DFT results

TASK gives a silicon vacancy close to the interface between a SiO2 overlayer and 4H-SiC(11-20) (6.8 Å past interface 1 into 4H-SiC, position bonded to 4 carbon atoms) (remark: one site in one model; shallow levels aren't counted; the defect moves or rebonds away from this site) a stable charge state at the VBM of 4H-SiC of 2 e and a defect charge state with the Fermi level at the conduction band edge of 4H-SiC of -3 e.